- TaSi3C4 (P3m1), neutral Si vacancy (site 2 of 3), 32-atom cell: GFN1-xTB (tight binding) density of electronic states g(E) within roughly 0.4 eV on either side of the Fermi level 0.396 states/eV per atom
- ZrHfCSi (Pmc21, No. 26): GGA-PBE density of electronic states g(E) within roughly 0.4 eV on either side of the Fermi level 0.283 states/eV per atom
- CeMn2Ge2 (I4/mmm): GGA-PBEsol (remark: doubtful) density of electronic states g(E) within roughly 0.4 eV on either side of the Fermi level 1.478 states/eV per atom, spin polarization P close to the Fermi level -1.08 %
- D023 Al3Hf (I4/mmm, No. 139): GGA-PBE density of electronic states g(E) within roughly 0.4 eV on either side of the Fermi level 0.277 states/eV per atom